First-principles data

Calculations on a 2D slab of tungsten ditelluride (WTe₂) with rev-vdW-DF2 yield a calculated minimum direct band gap of 0.982 eV.
With PBE+rVV10L, we obtain for HfTa (space group Cmmm) a calculated energy band gap of 0.00 eV.